DFT results

When CoNiSi2Ti2 (space group R3m, no. 160) is calculated with r²SCAN+rVV10 (remark: doubtful: the average over energy may be far from the value at the Fermi level itself, and can even change the other way), the N(E) within ~0.2 eV of E_F is 0.601 states/eV per atom. When δ2-molybdenum mononitride (under 1.5 GPa pressure) is calculated with MS0, the N(E) within ~0.2 eV of E_F is 0.448 states/eV per atom and the mean carrier speed at the Fermi energy is 7.253 10⁵ m/s. When In3Ni5 (space group Cmmm, no. 65) is calculated with AM05, the N(E) within ~0.2 eV of E_F is 0.592 states/eV per atom. We ran MS1 on As4CdCuGe2 (space group I-4, no. 82) (+2.4% biaxial strain parallel to (001), zero out-of-plane strain) (remark: doubtful: the average over energy may be far from the value at the Fermi level itself, and can even change the other way) and found that its N(E) within ~0.2 eV of E_F is 0.488 states/eV per atom. We ran DFT-r2SCAN on Ni2Pd4Ge3 (space group Amm2) (-1% biaxial strain in the (001) plane) and found that its N(E) within ~0.2 eV of E_F is 0.298 states/eV per atom. We ran optPBE-vdW on inverse Heusler CoFe2Si (space group F-43m, no. 216) and found that its N(E) within ~0.2 eV of E_F is 0.407 states/eV per atom, its mean carrier speed at the Fermi energy is 4.087 10⁵ m/s, its spin polarization near the Fermi level is 50.57 %, its Hill shear modulus is 89.36 GPa, its VRH-averaged elastic modulus E is 235.4 GPa and its elastic constant C11 is 281.9 GPa. We ran DFT-r2SCAN on Pt5Rh (space group P4/mmm, no. 123) (+4.5% biaxial strain parallel to (001), zero out-of-plane strain) and found that its N(E) within ~0.2 eV of E_F is 1.984 states/eV per atom and its average in-plane stress (tensile positive) is 19.85 GPa. When kotulskite (PdTe) (space group P63/mmc) is calculated with DFT-PBEsol, the N(E) within ~0.2 eV of E_F is 0.508 states/eV per atom, the mean carrier speed at the Fermi energy is 5.910 10⁵ m/s, the Hill shear modulus is 23.76 GPa, the VRH-averaged elastic modulus E is 66.76 GPa, the elastic constant C11 is 152.5 GPa and the elastic constant C12 is 114.9 GPa. We ran r²SCAN+D3(BJ) on NbSeSi (space group P4/nmm, no. 129) (+1.6% biaxial strain parallel to (001), zero out-of-plane strain) and found that its N(E) within ~0.2 eV of E_F is 0.387 states/eV per atom, its strain energy per atom is 7.958 meV atom⁻¹ and its average in-plane stress (tensile positive) is 4.542 GPa. When Y4PSe2S (space group P2/m) is calculated with DFT-PBEsol, the N(E) within ~0.2 eV of E_F is 0.363 states/eV per atom. We ran DFT-PBEsol on Co2MoNiSi5 (space group Cm, no. 8) (+0.5% axial strain in the [001] direction) and found that its N(E) within ~0.2 eV of E_F is 0.169 states/eV per atom, its strain energy per atom is 0.246 meV atom⁻¹ and its uniaxial tensile stress (negative in compression) is 1.198 GPa. We ran DFT-r2SCAN on HgLa3O (space group Pm-3m, no. 221) and found that its N(E) within ~0.2 eV of E_F is 0.658 states/eV per atom.